## gas-phase dissociative ionization e⁻ + TiCl(NMe2)2 → Ti(NMe2)2⁺ + Cl + 2 e⁻
PBE0-D3(BJ)//ωB97X-D3(BJ) results
remark: not checked against measurements
0 K thermochemical limit for the reaction: 10.78 eV

## the gas-phase dissociative electron attachment e⁻ + RhCp(CO)(N2) → Rh(CO)(N2)⁻ + Cp
ωB97M-V//ωB97X-D3(BJ) results
remark: not checked against measurements; far from the other functionals
0 K thermochemical limit for the reaction: 1.93 eV

## the gas-phase dissociative ionization e⁻ + Hf(NEtMe)4 → Hf(NEtMe)3 + NEtMe⁺ (rearranged) + 2 e⁻
ωB97M-V//ωB97X-D3(BJ) results
remark: not checked against measurements
0 K thermochemical limit for the reaction: 9.36 eV

## gas-phase dissociative ionization e⁻ + Ru(cod)(CO) → Ru(CO) + cod⁺ + 2 e⁻, cod: 1,5-cyclooctadiene
r2SCAN-D4//ωB97X-D3(BJ) results
remark: not checked against measurements
0 K thermochemical limit for the reaction: 11.16 eV

## gas-phase dissociative electron attachment e⁻ + Rh(MeCp)(C2H4)2 → Rh(MeCp)(C2H4)⁻ + C2H4
PBE0-D3(BJ)//ωB97X-D3(BJ) results
remark: not checked against measurements
0 K thermochemical limit for the reaction: 0.78 eV

## dissociative ionization of gaseous SnO by electron impact to form Sn⁺ + O + 2 e⁻
PBE0-D3(BJ)//ωB97X-D3(BJ) results
remark: not checked against measurements
0 K thermochemical limit for the reaction: 12.29 eV

## dissociative electron ionisation of an isolated GeCl(NH₂)₂ molecule into GeCl(NH₂)⁺, neutral NH₂ and 2 outgoing electrons
CCSD(T)//ωB97X-D3(BJ) results
remark: not checked against measurements
0 K thermochemical limit for the reaction: 10.97 eV

## the gas-phase dissociative ionization e⁻ + Pt(MeCp) → Pt + MeCp⁺ + 2 e⁻
ωB97M-V//ωB97X-D3(BJ) results
remark: not checked against measurements; a ground state's spin is unsure
0 K thermochemical limit for the reaction: 10.34 eV

## the gas-phase dissociative ionization e⁻ + WH2 → WH⁺ + H + 2 e⁻
ωB97M-V//ωB97X-D3(BJ) results
remark: not checked against measurements
0 K thermochemical limit for the reaction: 10.83 eV

## dissociative attachment process e + As(O)H₂ → O⁻ + AsH₂ in the gas phase
B2GP-PLYP-D3(BJ)//ωB97X-D3(BJ) results
remark: not checked against measurements
0 K thermochemical limit for the reaction: 1.79 eV

## gas-phase dissociative ionization e⁻ + Co(MeCp)(CO)2 → Co(CO)2 + MeCp⁺ + 2 e⁻
ωB97M-V//ωB97X-D3(BJ) results
remark: not checked against measurements; a ground state's spin is unsure
0 K thermochemical limit for the reaction: 11.31 eV

## process e⁻ + H₃PO₄ → PO(OH)₂ + OH⁻ (dissociative attachment, gas phase), parent molecule: phosphoric acid
B2GP-PLYP-D3(BJ)//ωB97X-D3(BJ) results
remark: not checked against measurements
0 K thermochemical limit for the reaction: 3.34 eV

## the gas-phase ion-pair formation e⁻ + GeH3Cl → GeH2Cl⁺ + H⁻ + e⁻
PBE0-D3(BJ)//ωB97X-D3(BJ) results
remark: not checked against measurements
0 K thermochemical limit for the reaction: 10.81 eV

## gas-phase dissociative electron attachment e⁻ + BBr3(SMe2) → BBr2(SMe2)⁻ (as loosely held pieces) + Br
PBE0-D3(BJ)//ωB97X-D3(BJ) results
remark: not checked against measurements; a ground state's spin is unsure
0 K thermochemical limit for the reaction: 3.34 eV

## polar dissociation of an isolated W(C₆H₆)(CO)₂ molecule to W(C₆H₆)(CO)⁻ and CO⁺ by electron impact
B2GP-PLYP-D3(BJ)//ωB97X-D3(BJ) results
remark: not checked against measurements; a ground state's spin is unsure
0 K thermochemical limit for the reaction: 15.54 eV

## gas-phase dissociative ionization e⁻ + SiMe2(OSiMe3)2 → (CH3)2SiOSi(CH3)2OSi(CH3)3⁺ + CH3 + 2 e⁻, parent molecule: octamethyltrisiloxane
r2SCAN-D4//ωB97X-D3(BJ) results
remark: not checked against measurements
0 K thermochemical limit for the reaction: 9.33 eV

## the gas-phase dissociative ionization e⁻ + nPrSH → C2H5⁺ + CH2SH + 2 e⁻, parent molecule: 1-propanethiol
PBE0-D3(BJ)//ωB97X-D3(BJ) results
remark: not checked against measurements
0 K thermochemical limit for the reaction: 11.52 eV

## loss of neutral O₂CH on electron ionization of gas-phase Co(O₂CH) to leave Co⁺ and 2 free electrons
ωB97M-V//ωB97X-D3(BJ) results
remark: not checked against measurements
0 K thermochemical limit for the reaction: 11.44 eV

## the gas-phase ion-pair formation e⁻ + SiF3Cl → SiF3⁺ + Cl⁻ + e⁻
PBE0-D3(BJ)//ωB97X-D3(BJ) results
remark: not checked against measurements
0 K thermochemical limit for the reaction: 10.63 eV

## gas-phase ion-pair formation e⁻ + SnMe(NH2)3 → SnMe(NH2)2⁺ + NH2⁻ + e⁻
CCSD(T)//ωB97X-D3(BJ) results
remark: not checked against measurements
0 K thermochemical limit for the reaction: 8.82 eV

## electron-induced cleavage of a free Pd(OH)₂ molecule into neutral Pd(OH), the OH⁺ fragment ion and 2 outgoing electrons
PBE0-D3(BJ)//ωB97X-D3(BJ) results
remark: not checked against measurements
0 K thermochemical limit for the reaction: 15.48 eV

## gas-phase dissociative electron attachment e⁻ + n-C5H12 → CH3CHCH2CH2CH3⁻ + H, parent molecule: pentane
PBE0-D3(BJ)//ωB97X-D3(BJ) results
remark: not checked against measurements
0 K thermochemical limit for the reaction: 4.27 eV

## dissociative attachment process e + InCl(AsH₃) → Cl⁻ + In(AsH₃) in the gas phase
CCSD(T)//ωB97X-D3(BJ) results
remark: not checked against measurements
0 K thermochemical limit for the reaction: 0.97 eV

## ZnH⁺ + SiH₃⁻ channel in the electron-impact ion-pair dissociation of gas-phase ZnH(SiH₃)
ωB97M-V//ωB97X-D3(BJ) results
remark: not checked against measurements
0 K thermochemical limit for the reaction: 9.35 eV

## the gas-phase dissociative ionization e⁻ + 4-NCC6H4NH2 → C7H4N⁺ (SMILES N#Cc1cc[c]cc1) + NH2 + 2 e⁻, parent molecule: 4-aminobenzonitrile
ωB97M-V//ωB97X-D3(BJ) results
0 K thermochemical limit for the reaction: 13.31 eV

## gas-phase dissociative ionization e⁻ + CoCl2(py) → CoCl(py)⁺ + Cl + 2 e⁻, py: pyridine
ωB97M-V//ωB97X-D3(BJ) results
remark: not checked against measurements
0 K thermochemical limit for the reaction: 10.67 eV

## the gas-phase dissociative ionization e⁻ + SiMe2(iBu) → SiMe2⁺ + iBu + 2 e⁻
CCSD(T)//ωB97X-D3(BJ) results
remark: not checked against measurements
0 K thermochemical limit for the reaction: 10.40 eV

## gas-phase ion-pair formation e⁻ + LaCl3(OMe2) → LaCl3⁻ + Me2O⁺ + e⁻
PBE0-D3(BJ)//ωB97X-D3(BJ) results
remark: not checked against measurements
0 K thermochemical limit for the reaction: 9.29 eV

## gas-phase dissociative electron attachment e⁻ + Hf(CH2tBu)Cl3 → Hf(CH2tBu)Cl2⁻ + Cl
PBE0-D3(BJ)//ωB97X-D3(BJ) results
remark: not checked against measurements
0 K thermochemical limit for the reaction: 4.42 eV

## the gas-phase dissociative ionization e⁻ + Ru(CO)4(NH3) → Ru(CO)3(NH3)⁺ + CO + 2 e⁻
r2SCAN-D4//ωB97X-D3(BJ) results
remark: not checked against measurements
0 K thermochemical limit for the reaction: 8.33 eV

## the gas-phase dissociative electron attachment e⁻ + AlMe(CF3) → Al(CF3)⁻ + CH3
PBE0-D3(BJ)//ωB97X-D3(BJ) results
remark: not checked against measurements
0 K thermochemical limit for the reaction: 1.18 eV

## the gas-phase ion-pair formation e⁻ + BH2Ph → BH2⁺ + Ph⁻ + e⁻
ωB97M-V//ωB97X-D3(BJ) results
remark: not checked against measurements
0 K thermochemical limit for the reaction: 12.23 eV